Simulation summary

Sc₂HfAl₉ intermetallic (P4/mmm) | r²SCAN | Drude plasma energy 5.5 eV | root mean square electron velocity on the Fermi surface 0.80 ×10⁶ m/s | electron–phonon coupling-weighted log-average phonon energy ħω_log 26 meV | coupling-weighted RMS phonon energy 30 meV | λ⟨ω²⟩ 240 meV² | energy below which phonons contribute 50% of the EPC constant λ 30 meV
MoNi4 (I4/m) | r²SCAN | Drude plasma energy 3.3 eV | root mean square electron velocity on the Fermi surface 0.20 ×10⁶ m/s | density of states at the Fermi level for both spins 1.19 per eV per atom | electron–phonon mass-enhancement parameter λ 0.31 | electron-phonon coupling parameter for transport 0.35 | λ_tr-weighted median phonon energy 23 meV
hafnium palladium arsenide (HfPdAs) (P6̄2m) | PBEsol+SOC | Drude plasma energy 2.7 eV | root mean square electron velocity on the Fermi surface 0.32 ×10⁶ m/s | electron–phonon coupling-weighted log-average phonon energy ħω_log 11 meV | coupling-weighted RMS phonon energy 14 meV | λ⟨ω²⟩ 100 meV² | energy below which phonons contribute 50% of the EPC constant λ 11 meV
zirconium zinc antimonide (Zr₅ZnSb₃) (P6₃/mcm) | r²SCAN | Drude plasma energy 2.5 eV | root mean square electron velocity on the Fermi surface 0.36 ×10⁶ m/s | electron–phonon coupling-weighted log-average phonon energy ħω_log 17 meV | coupling-weighted RMS phonon energy 19 meV | λ⟨ω²⟩ 84 meV² | energy below which phonons contribute 50% of the EPC constant λ 17 meV
L10 PdZn (P4/mmm) | r²SCAN | plasma energy ħω_p along a 6.4 eV | ħω_p,c 9.2 eV
YAgSn intermetallic (P6₃mc) | PBEsol+SOC | Drude plasma energy 2.0 eV | root mean square electron velocity on the Fermi surface 0.50 ×10⁶ m/s | electron–phonon coupling-weighted log-average phonon energy ħω_log 13 meV | coupling-weighted RMS phonon energy 15 meV | λ⟨ω²⟩ 18 meV² | energy below which phonons contribute 50% of the EPC constant λ 12 meV
BaPtIn₂ intermetallic (Cmcm) | r²SCAN | plasma energy ħω_p along a 3.8 eV | ħω_p,b 3.5 eV | ħω_p,c 4.1 eV
NiAs-type CuSn (P6₃/mmc) | PBEsol+SOC | Drude plasma energy 8.1 eV | root mean square electron velocity on the Fermi surface 1.20 ×10⁶ m/s | density of states at the Fermi level for both spins 0.32 per eV per atom | electron–phonon mass-enhancement parameter λ 0.32 | electron-phonon coupling parameter for transport 0.33 | λ_tr-weighted median phonon energy 12 meV
strontium palladium arsenide (Sr₂Pd₆As₃) (P6̄2m) | r²SCAN | plasma energy ħω_p along a 2.5 eV | ħω_p,c 3.0 eV
Tb2Au2In (P4/mbm) | r²SCAN | Drude plasma energy 3.8 eV | root mean square electron velocity on the Fermi surface 0.44 ×10⁶ m/s | electron–phonon coupling-weighted log-average phonon energy ħω_log 6.8 meV | coupling-weighted RMS phonon energy 9.2 meV | λ⟨ω²⟩ 50 meV² | energy below which phonons contribute 50% of the EPC constant λ 7.7 meV
Pd₂AgZn intermetallic (P4/mmm) | r²SCAN | Drude plasma energy 6.6 eV | root mean square electron velocity on the Fermi surface 1.04 ×10⁶ m/s | electron–phonon coupling-weighted log-average phonon energy ħω_log 13 meV | coupling-weighted RMS phonon energy 16 meV | λ⟨ω²⟩ 27 meV² | energy below which phonons contribute 50% of the EPC constant λ 14 meV
yttrium tantalum boride (YTaB₄) (P6/mmm) | r²SCAN | Drude plasma energy 4.7 eV | root mean square electron velocity on the Fermi surface 0.78 ×10⁶ m/s | density of states at the Fermi level for both spins 0.14 per eV per atom | electron–phonon mass-enhancement parameter λ 0.21 | electron-phonon coupling parameter for transport 0.21 | λ_tr-weighted median phonon energy 53 meV